First-principles data

* Si(100)-(2×1) with Cl-saturated dimers (1 Cl on each dimer Si), one impact of a neutral 25 eV Ar atom, incident along the normal, on a line that passes 1.91 Å from Si 1.2 Å below the top and 0.14 Å from Si 2.5 Å below the top, slab at 0 K: r²SCAN molecular dynamics (remark: one trajectory, not a mean) r_min(projectile–Cl) over the trajectory 2.63 Å, r_min(projectile–Si) over the trajectory 1.61 Å, largest kinetic energy acquired by a recoiling Si atom of the target 11.79 eV, largest kinetic energy acquired by a recoiling Cl atom of the target 0.15 eV